First-principles data

Within ωB97M-V//ωB97X-D3(BJ), gaseous tBu (name: tert-butyl radical) (remark: not checked against measurements) is found to have a vertical ionization energy of 7.01 eV.
germanium atom replacing tin in a free-standing 1T-SnSe₂ monolayer was studied in r²SCAN+rVV10+SOC (remark: such values missed their lab check), where its transition level above valence band (+2/0) equals -0.27 eV, its transition level below conduction band (+2/0) equals 1.35 eV and its transition level relative to the vacuum level (+2/0) equals -6.57 eV.
Within LAK on r²SCAN geometries, an O atom (bonded to 2 In and 1 Zn; 3.34 Å from the defect) at interstitial H (charge -1; as a hydroxyl; nearest metals Zn at 2.3 Å, Zn at 2.5 Å, In at 2.8 Å, In at 2.8 Å and Zn at 2.9 Å) in amorphous 3:1:2 indium-gallium-zinc oxide (remark: such values missed their lab check; a learned potential made the glass; it may ionize in a larger cell; metals trap two of the electrons, and in HSE06 such forms are almost never as stable as charge +1) is found to have a quadrupole coupling C_Q of ¹⁷O of -2.22 MHz.
Within RPBE on rescaled r²SCAN geometries, one P atom captured by the Ir monovacancy in IrAl in Pm3̄m (remark: not checked against measurements; the real crystal is probably full of vacancies, unlike this ideal one; the small cell strains the interstitial, raising its energy) is found to have a log10 of the vacancies per host atom needed to trap half of the P (100 °C) of -47.3, a log10 of the vacancies per host atom needed to trap half of the P (400 °C) of -26.3 and a log10 of the vacancies per host atom needed to trap half of the P (800 °C) of -16.6.
Within DFT-r2SCAN, oxygen interstitial (O_i) in a-In-Ga-Zn-O with In:Ga:Zn = 2:1:2 (at a site where it rests at charge 0 as a peroxide ion, with O bonded to Zn at 1.99 Å, Zn at 2.05 Å, and O bonded to Ga at 2.10 Å, In at 2.24 Å, Zn at 2.25 Å) (remark: a learned potential made the glass; not checked against measurements, and a related check on crystals missed; a single hole may be bound too weakly; one site in one model) is found to have a transition level below conduction band (0/-1) of 0.50 eV, a transition level below conduction band (-1/-2) of 0.63 eV, a transition level above valence band (0/-1) of 0.61 eV and a transition level above valence band (-1/-2) of 0.48 eV.
Within r²SCAN+rVV10, the band of the Hf-O stretch of OH bonded to Hf (mixed with the motion of the slab's own bonds; one mode per cell) at the reacting site before the step O-H* + ZnEt2 → O-ZnEt* + C2H6 on hydroxyl-terminated monoclinic HfO₂(1̄11) with 2.3 terminal and 2.3 bridged OH per nm² (supercell cross-section 1.3 nm²) (remark: less sure, as it couples to atoms that were held) is found to have a share of the named motion in the band of 40 %.
Within LAK on r²SCAN geometries, an O atom (bonded to 2 In and 1 Ga at 1.85 to 2.20 Å) in low-density amorphous InGaZnO₄ (5.24 g/cm³) (defect-free, melt-quenched sample 2) (remark: such values missed their lab check; a learned potential made the glass) is found to have a quadrupole coupling C_Q of ¹⁷O of 4.61 MHz.
the loss of H⁺ from [Co(HSO₄)(H₂O)₅]⁺ to give [Co(SO₄)(H₂O)₅] in water (ligand, in any protonation state: sulfate) was studied in ωB97M-V/C-PCM//B3LYP-D4 with no outer waters and a literature proton hydration energy (remark: the same calculation in ωB97M-V/SMD missed its lab check), where its pKa at 25 °C equals -4.7.